DFT results

Formula & Case & Method & Remark & Result \\
\hline
transition state in the aqueous oxidation of the Ge-H bond of GeH(SiH3)2-H (a cluster model of SiGe) by peracetic acid with HF & 3 further explicit waters, etchant at 1 mol/L, its parts already together, one-step oxidation; at this point: Ge-O forms, H-O forms, Ge-H breaks, O-O breaks and 2 H transfers & ωB97M-V/SMD//B3LYP-D4 & probably too high, as this functional overestimates saddles with a long O-O bond & Ge-H Wiberg bond order (bond to the leaving group) 0.67; IAO net charge q(Ge) of the central atom 0.10 e; IAO charge on the leaving H 0.02 e; WBI(Ge–O, forming) 0.11 \\
transition state in the aqueous cleavage of the Ge-H bond of Ge(GeH3)3-H (a cluster model of germanium) by F⁻ with NH4⁺ & 3 further explicit waters, etchant at 1 mol/L, its parts already together, direct path with no adduct; at this point: Ge-F forms, Ge-H breaks and H transfer & ωB97M-V/SMD//B3LYP-D4 & - & Ge-H Wiberg bond order (bond to the leaving group) 0.29; IAO net charge q(Ge) of the central atom 0.33 e; IAO charge on the leaving H -0.22 e; WBI(Ge–F, forming) 0.34 \\